Crystal; Symmetry; System; Theory; EA [eV]
Ba4Si3Br2; P21/c; (100) surface, ending in Br over Br and Ba, from the bulk band edges; r²SCAN+rVV10; 3.40